Calculated properties

O-precovered (7.2 atoms/nm²) Si termination of tetragonal WSi2(112) with one H adatom added, supercell area of 1.24 nm²
functional: rev-vdW-DF2
remark: the surface itself rearranges; the layer rearranges into a lower form than its reference; the search may have missed a lower arrangement of the layer; may include a further rebuilding of the surface
q_Bader(ads): -0.60 e
Δφ on adsorption: 0.11 eV
highest harmonic vibrational frequency of the adsorbate: 2071 cm^-1

amorphous HfO2 on amorphous In3GaZn2O8, O atom (bonded to 4 Hf at 2.21 to 2.32 Å; 2.9 Å from the defect's centre; 3.2 Å into the amorphous HfO2 from the interface) at an O vacancy (charge +2; 0.4 Å into the amorphous HfO2 from the interface) in a stack
functional: r²SCAN ΔSCF on HSE06 geometries
remark: atoms' shifts narrowly missed their lab check; one small model of the interface; includes a wider rearrangement of the stack; atoms move off their sites
EB − ⟨EB⟩ for O 1s (average taken inside the amorphous HfO2 without the defect): 0.25 eV

HfC (Fm-3m), Ge migration by the interstitial mechanism
functional: optB86b-vdW on r²SCAN geometries
remark: not checked against measurements
Em (3D): 3.03 eV
formation energy of the highest transition state for Ge migration, referenced to bulk Ge: 9.67 eV
E_int − E_min, with E_int for the true interstitial and E_min for the lowest-energy form, on a host site: 1.23 eV
activation energy for migration as a true interstitial, with no stop on a host atom's site: 1.79 eV

Br-substituted GaN(0001) (5.7 NH2 replaced per nm², top Ga initially 75% NH2-capped and 25% NH3-capped), reaction NH2(surface) + HBr(g) → Br(surface) + NH3(g), 1.05 nm² supercell
functional: HSE06//r²SCAN+rVV10
remark: not checked against measurements; a rebuilt layer, which a real surface needn't reach; the polar slab has an unscreened field
average reaction energy from zero to this coverage: -0.97 eV
interval-averaged reaction energy (coverage from 2.9/nm² to the current coverage): -0.74 eV

Co(0001) (clean surface), O atom (in C5MoO5; bonded to C, and to Co of the surface; one of 2 alike) of the adsorbed product of the step Mo(CO)6 → Mo(CO)5* + CO*, θ = 1.19 nm⁻²
functional: r²SCAN ΔSCF on r²SCAN+rVV10 geometries
remark: its lab check passed, but had no case like this; the product may have lower forms
EB(O 1s) (EF = 0, calibrated to one experimental line): 530.94 eV

W diffusion along the Σ11 (332)[1-10] symmetric tilt grain boundary in bcc Mo
functional: RPBE
remark: the same calculation in r2SCAN missed its lab check
energy of W in the substitutional position above its ground-state configuration there: 0.00 eV
ΔE(W_Mo–V_Mo) vs. the lowest-energy W configuration there: 1.71 eV
relative energy of the W interstitial or interstitialcy, referenced to the most stable W state there: 2.17 eV

amorphous In-Zn oxide (In:Zn = 2:1), O atom (bonded to 2 In and 2 Zn; 2.84 Å from the defect) at an O vacancy holding one H (charge +1; as H on metal; the missing O was bonded to 3 In; nearest metals In at 2.1 Å, In at 2.2 Å, In at 2.5 Å, Zn at 3.1 Å and Zn at 3.1 Å)
functional: r2SCAN
remark: such values missed their lab check; a learned potential made the glass
electric quadrupole coupling constant C_Q of the O-17 nucleus: 2.90 MHz
EFG asymmetry parameter η: 0.65

clean MgO(100) surface, surface Mg atom (bonded to 5 O, and to N of the adsorbate; 0.2 Å above the adsorbate-free surface's top heavy atom; one of 3 alike) beside intact adsorbed Zr(NMe2)4, θ = 0.71 nm⁻²
functional: PBEsol ΔSCF on r²SCAN+rVV10 geometries
remark: its lab check passed, but had no case like this
binding energy offset of the magnesium 2p3/2 photoemission peak from the substrate's own peak: 0.33 eV

amorphous InGaZnO4 of low density (5.53 g/cm³), Ga atom (neighbours O at 1.81, 1.82, 1.85 and 1.86 Å; nearest metal Ga at 3.08 Å; 3.98 Å from the defect) at an O vacancy holding one H (charge 0; as H on metal; the missing O was bonded to 1 Ga and 2 Zn; nearest metals Zn at 1.6 Å, Zn at 1.8 Å, Ga at 2.2 Å, Zn at 3.3 Å and Ga at 3.3 Å)
functional: LAK on r²SCAN geometries
remark: a learned potential made the glass; this form is never the stable one in HSE06
s contribution to the local spin moment in the PAW sphere: 0.004 electrons
p contribution to the atom's net spin in its projector augmented-wave (PAW) sphere: 0.005 electrons
d-orbital spin population in the atom's PAW sphere: 0.001 electrons

hydroxylated α-cristobalite SiO2(101) (single silanols, 4.9 OH/nm²), band of the bend of OH bonded to Si (mixed with the Si-O stretch of OH bonded to Si; motion of the slab's own bonds; the lower in wavenumber of 2 such; one mode per cell) at the reacting site before the step O-MoCl4* + BEt3 → O-MoEtCl3* + BEt2Cl (earlier: MoCl5 binds at O-H and loses Cl as HCl), 1.6 nm² surface cell
functional: r²SCAN+rVV10
remark: such values missed their lab check in r2SCAN+rVV10
ω_harm: 896 cm^-1

wurtzite GaN co-doped with Zn (8.33% of cation sites) and Sn (8.33% of cation sites), zero pressure, one Ga40Zn4Sn4N48 SQS
functional: HSE06 on r²SCAN+rVV10 geometries
remark: this method missed its lab check
calculated band-gap energy (counting any defect levels): 2.31 eV

amorphous multicomponent oxide with In, Ga and Zn cations in a mole ratio of 1:2:1, Ga atom (bonded to 4 O and 1 H; to 4 O without the defect; 1.80 Å from the defect) at an O vacancy holding one H (charge -1; as H on metal; the missing O was bonded to 1 In and 2 Ga; nearest metals Ga at 1.9 Å, Ga at 1.9 Å, Zn at 3.0 Å, Ga at 3.1 Å and Ga at 3.2 Å)
functional: r2SCAN
remark: not checked against measurements; a learned potential made the glass; it may ionize in a larger cell; metals trap two of the electrons, and in HSE06 such forms are almost never as stable as charge +1; includes a lasting rearrangement of the glass; without the cell's charged background, about 0.2 eV higher per unit of positive charge; with the core hole its sign may differ
initial-state Ga 1s core-level binding energy shift relative to the Ga average in the defect-free film: -0.01 eV
defect-induced initial-state shift in the Ga 1s binding energy of the same atom: 0.04 eV